Task: estimate the ωB97M-V/SMD//B3LYP-D4 result for the first transition state in the aqueous cleavage of the Ge-N bond of Ge(OH)3-NH2 (a cluster model of the oxidised surface of a nitride of Ge) by HF2⁻ (3 further explicit waters, etchant at 1 mol/L, associative path; at this point: Ge-F forms).
Answer: Ge-N WBO (bond to leaving group) 0.55, central Ge atomic charge (IAO) 1.74 e, charge of the departing N atom in the intrinsic atomic orbital basis -0.75 e and Wiberg bond index (WBI) for the incipient Ge–F bond 0.09

Q: What does DFT-HSE06 give for H interstitial defect in amorphous InGaZnO₄, cooling rate = 270 K/ps (168-atom sample no. 7, Fermi level at the conduction band minimum, against ½H2) (remark: a learned potential made the glass; the activation energy is too high, to judge by measurements)?
A: The E_f + E_m (lowest formation energy, long-range migration barrier), q = +1 is 0.33 eV.

Task: estimate the r2SCAN+rVV10 result for Al₀.₈₃Sc₀.₁₇N:Y (12.5 cat%), layered hexagonal structure with the layers fixed flat (stress-free, one quasi-random Al34Sc8Y6N48 cell) (remark: not checked against measurements).
Answer: cell length a 3.448 Å and c-axis lattice parameter 4.353 Å

Task: estimate the PBEsol (partly with r2SCAN force constants) + T-matrix result for As on O's site in wurtzite BeO [P63mc] (charge -1) (remark: not checked against measurements; the defect's scattering is probably a little low; a weak resonance can come from the cell's size; the change in the bonds probably reaches beyond the atoms calculated).
Answer: frequency of resonant phonon scattering 5.0 THz